First-principles data

According to SevenNet-l3i5 (machine-learned potential), C2Hf4MoN3 [I4mm] has a wavenumber of the lowest-lying optical phonon at the Brillouin zone centre (negative if imaginary) of 40.41 cm-1. At the MACE-MPA-0 (machine-learned potential) level, InPtTi [P-62m] shows a wavenumber of the lowest-lying optical phonon at the Brillouin zone centre (negative if imaginary) of 49.70 cm-1. At the PBEsol level, GeTe3 [P4/mmm] shows a wavenumber of the lowest-lying optical phonon at the Brillouin zone centre (negative if imaginary) of -82.33 cm-1. According to PBEsol, nickeline (NiAs) [P63/mmc] has a wavenumber of the lowest-lying optical phonon at the Brillouin zone centre (negative if imaginary) of 114.0 cm-1. According to rigid-ion Morse (force field), Ba2O3Zn [P-3m1] (remark: doubtful: it relaxed to a cell whose proportions differ from the given one's by over 8%) has a wavenumber of the lowest-lying optical phonon at the Brillouin zone centre (negative if imaginary) of -103.3 cm-1. At the MACE-MPA-0+D3(BJ) (machine-learned potential) level, AsCl3 [R-3] (at 6 GPa) shows a wavenumber of the lowest-lying optical phonon at the Brillouin zone centre (negative if imaginary) of 78.92 cm-1. According to PBEsol, Au2V [P6/mmm] (remark: not the ground state; doubtful) has a wavenumber of the lowest-lying optical phonon at the Brillouin zone centre (negative if imaginary) of 22.70 cm-1. At the PBEsol level, Mg3MnN2O [P4/mmm] shows a wavenumber of the lowest-lying optical phonon at the Brillouin zone centre (negative if imaginary) of 190.4 cm-1. At the PET-OMat-S+D3(BJ) (machine-learned potential) level, LiCuHgSiS4 [I-4] shows a wavenumber of the lowest-lying optical phonon at the Brillouin zone centre (negative if imaginary) of 48.75 cm-1. At the PET-OMat-S (machine-learned potential) level, In3GaBN5 [R3m] shows a wavenumber of the lowest-lying optical phonon at the Brillouin zone centre (negative if imaginary) of -228.3 cm-1. At the SevenNet-0 (machine-learned potential) level, In2O8Zn5 [I-4m2] shows a wavenumber of the lowest-lying optical phonon at the Brillouin zone centre (negative if imaginary) of 42.27 cm-1. According to MACE-MPA-0 (machine-learned potential), GeNbTa [I4/mmm] has a wavenumber of the lowest-lying optical phonon at the Brillouin zone centre (negative if imaginary) of 74.84 cm-1. At the Stillinger-Weber (force field) level, CdHgSSe [P3m1] (biaxially strained by -0.8% in the (0001) plane) shows a wavenumber of the lowest-lying optical phonon at the Brillouin zone centre (negative if imaginary) of 67.93 cm-1. According to r2SCAN, MgHg3SSe3 [P3m1] has a wavenumber of the lowest-lying optical phonon at the Brillouin zone centre (negative if imaginary) of 14.18 cm-1. At the PET-OMat-S (machine-learned potential) level, LiPt4Ni2Pd2 [Imm2] shows a wavenumber of the lowest-lying optical phonon at the Brillouin zone centre (negative if imaginary) of 82.31 cm-1. According to SevenNet-0 (machine-learned potential), MgPt5Al4 [P4/mmm] has a wavenumber of the lowest-lying optical phonon at the Brillouin zone centre (negative if imaginary) of 25.56 cm-1. At the PET-MAD-S 1.6 (machine-learned potential) level, Ba2ZrTiN4 [P4mm] shows a wavenumber of the lowest-lying optical phonon at the Brillouin zone centre (negative if imaginary) of 97.82 cm-1. At the rVV10 level, C7H6IN3O4S2 [P1] shows a wavenumber of the lowest-lying optical phonon at the Brillouin zone centre (negative if imaginary) of 48.11 cm-1. At the PET-OMat-S (machine-learned potential) level, Co2PdSi5Ti [P3m1] shows a wavenumber of the lowest-lying optical phonon at the Brillouin zone centre (negative if imaginary) of 85.93 cm-1. At the PET-OMat-S (machine-learned potential) level, Mg2SnY3 [P-3m1] shows a wavenumber of the lowest-lying optical phonon at the Brillouin zone centre (negative if imaginary) of 74.91 cm-1. According to PBEsol, RuSZr6 [P-1] has a wavenumber of the lowest-lying optical phonon at the Brillouin zone centre (negative if imaginary) of 69.59 cm-1. According to PET-OMAD-S (machine-learned potential), MgP2Tl2 [P63/mmc] has a wavenumber of the lowest-lying optical phonon at the Brillouin zone centre (negative if imaginary) of 16.39 cm-1. According to HISS, CaGeNi2Si [P4/nmm] has a wavenumber of the lowest-lying optical phonon at the Brillouin zone centre (negative if imaginary) of 89.27 cm-1. At the optB88-vdW level, carbon disulphide [P42/mnm] shows a wavenumber of the lowest-lying optical phonon at the Brillouin zone centre (negative if imaginary) of 56.28 cm-1.